| Crystal | Space group | Case | Theory | Remark | Mean Fermi velocity [10⁵ m/s] |
|---|---|---|---|---|---|
| MnFeNi | Imm2 | +2.4% biaxial strain in the (001) plane | vdW-DF-cx | doubtful | 2.217 |
| tetragonal NaBiTe₂ | P4/mmm | - | PBEsol | doubtful | 3.422 |